First-principles data

Formula; Symmetry; System; Theory; Remark; Density-of-states mass of the electrons in HSE06 [mₑ]
barium aluminum oxide (BaAl4O7); Pmn2_1, No. 31; -; HSE06 with spin-orbit coupling where it matters, at 300 K; -; 0.41
scandium gallium oxide (ScGaO3); C2/m, No. 12; -; HSE06 with spin-orbit coupling where it matters, at 300 K; -; 0.45
ZnGeO3; P3112; -; HSE06 with spin-orbit coupling where it matters, at 300 K; -; 0.28
CaGa4O7; C2/c; -; HSE06 with spin-orbit coupling where it matters, at 300 K; -; 0.38
Nb20ScGdLi2O32; P1, No. 1; carriers: electrons; HSE06 with spin-orbit coupling where it matters, at 300 K; without spin-orbit coupling; 5.87
scandium gallium oxide (Sc2Ga4O9); C2/m, No. 12; carriers: electrons; HSE06 with spin-orbit coupling where it matters, at 300 K; -; 0.42
SrHPO4 (dibasic strontium phosphate); P-1, No. 2; -; HSE06 with spin-orbit coupling where it matters, at 300 K; -; 0.47
GeO5Se; C2/c, No. 15; -; HSE06 with spin-orbit coupling where it matters, at 300 K; -; 0.42
Sr2BeSO6H2F2; C2, No. 5; -; HSE06 with spin-orbit coupling where it matters, at 300 K; -; 0.53
magnesium zinc oxide (Mg2ZnO3); P-3m1, No. 164; -; HSE06 with spin-orbit coupling where it matters, at 300 K; -; 0.33
zinc aluminate spinel; Fd-3m, No. 227; -; HSE06 with spin-orbit coupling where it matters, at 300 K; -; 0.37
Sr2BO8H4P; I-4, No. 82; -; HSE06 with spin-orbit coupling where it matters, at 300 K; -; 0.49
CdZn3O4; P3m1; -; HSE06 with spin-orbit coupling where it matters, at 300 K; -; 0.24
PbAs2O6; C2/c; -; HSE06 with spin-orbit coupling where it matters, at 300 K; -; 0.72
magnesium zinc oxide (Mg7Zn5O12); P4/mmm, No. 123; -; HSE06 with spin-orbit coupling where it matters, at 300 K; -; 0.31
Ga2Mg3BaGe2O10Cl2; P-1, No. 2; carriers: electrons; HSE06 with spin-orbit coupling where it matters, at 300 K; -; 0.37
BaGe4O9 (barium tetragermanate); P321, No. 150; -; HSE06 with spin-orbit coupling where it matters, at 300 K; -; 0.38
lutetium yttrium oxide (LuYO3); R-3, No. 148; -; HSE06 with spin-orbit coupling where it matters, at 300 K; -; 0.45
magnesium zinc oxide (Mg4Zn3O7); P6_3, No. 173; -; HSE06 with spin-orbit coupling where it matters, at 300 K; -; 0.33
barium strontium tin oxide (BaSr2Sn2O7); P4_2/mnm, No. 136; carriers: electrons; HSE06 with spin-orbit coupling where it matters, at 300 K; -; 0.38
Ba2As2O7; P-1; -; HSE06 with spin-orbit coupling where it matters, at 300 K; -; 0.48
gallium aluminum iridium oxide (Ga2Al5IrO12); P-1, No. 2; carriers: electrons; HSE06 with spin-orbit coupling where it matters, at 300 K; -; 0.40
GaPO4 (gallium orthophosphate); P2_1/c, No. 14; carriers: electrons; HSE06 with spin-orbit coupling where it matters, at 300 K; -; 0.56
Ba4Ge5Si3O20; P1, No. 1; carriers: electrons; HSE06 with spin-orbit coupling where it matters, at 300 K; -; 0.51